First-principles data

DFT-r2SCAN gives orthorhombic Mo2Nb2Hf (Cmcm, No. 63) a resistivity–mean free path product along the worst axis of 11.0 ×10⁻¹⁶ Ω m². DFT-r2SCAN gives BiInGa2S6 (C2/c) a convex hull distance ΔE_hull of 46 meV/atom, an atomization energy per atom of 3.47 eV atom⁻¹, a mass density of 4.68 g/cm^3 and a ΔHf (incl. SOC) of -0.628 eV atom⁻¹. DFT-r2SCAN predicts that cubic WPaTl2O6 (Fm-3m, No. 225) has a Pa-projected spin moment magnitude from a calculation with spin-orbit coupling of 0.18 Bohr magnetons, a W-projected spin moment magnitude from a calculation with spin-orbit coupling of 0.31 Bohr magnetons and a total spin magnetization with SOC of 0.88 μB per formula unit. r2SCAN+rVV10 gives tetragonal RhRb2Br2Cl4 (I4/mmm, No. 139) a volume of 27.1 Å3/atom. r2SCAN+U gives RbK2NpCl6 (P21/c) a saturation magnetic polarisation Js of 0.14 T. DFT-r2SCAN gives PrCuSi (P63/mmc) an unscreened Drude plasma frequency ħω_p of 2.92 eV, a smallest principal Drude plasma energy ħω_p of 1.61 eV, a position of the lowest plasmon resonance of 14.06 eV, a LSPR quality factor −ε′/ε″ (λ = 633 nm) of 0.13, a solar-weighted absorptance of an optically thick sample of 50 % and a daylight transmittance of a 10 nm film of 50 %. DFT-r2SCAN predicts that ErV2Ga4 (I4/mmm) has a per-atom electron population of the occupied Er(5d) states of 2.3, a normalized first moment of the occupied Er 5d projected density of states about EF of -2.79 eV, a per-atom electron population of the occupied V(3d) states of 3.9, a normalized first moment of the occupied V 3d projected density of states about EF of -1.60 eV, a per-atom electron population of the occupied Ga(4s) states of 1.0 and a normalized first moment of the occupied Ga 4s projected density of states about EF of -7.11 eV. DFT-r2SCAN gives tetragonal MoCo2Si (P4/mmm, No. 123) a CIE L* of 80, an a* of -3, a b* coordinate in CIELAB colour space of -3 and a C* of 4.